Calculated properties

Formula; Case; Functional; Remark; Adlayer penetration energy, referenced to the gas-phase molecule [eV]
H2 adsorbate on Rh(211) precovered with acetylacetonate (acac) at an areal density of 2.2 nm⁻²; 1.78 nm² cell, acac: acetylacetonate; rev-vdW-DF2; a rough estimate, and no saddle; 0.19